First-principles data

## monoclinic HfO₂, Fe interstitial defect (Feᵢ), charge +3, spin 3/2, about Ci symmetry, nucleus: Hf with 7 O at 2.03 to 2.23 Å, 3.01 Å from the atom with the most spin, mean of 2 alike
DD-PBE0 on HSE06 geometries results
remark: hardly checked against measurements for such a metal; the isotropic part lacks core polarization
isotropic ¹⁷⁷Hf hyperfine coupling a: 4.68 MHz
axial ¹⁷⁷Hf hyperfine coupling b (A∥ = a + 2b): 0.38 MHz